[the RPA on a reaction (on r²SCAN's orbitals)] orthorhombic ordered Na0.8Li0.2H (Immm): energy required to liberate one H2 molecule at the RPA level = 1.15 eV per molecule
[the RPA on a reaction (on r²SCAN's orbitals)] trigonal Sr5CaRu3H18 (P3m1), reaction: release_H2: energy required to liberate one H2 molecule at the RPA level = 1.86 eV per molecule
[the RPA on a reaction (on r²SCAN's orbitals)] tetragonal Y7Zn2H10 (I4/mmm): energy required to liberate one H2 molecule at the RPA level = 2.28 eV per molecule